DFT results

HSE06 gives Al1 Cs1 F6 Sn1 (P1, triclinic) a m_e* of 0.93 m0.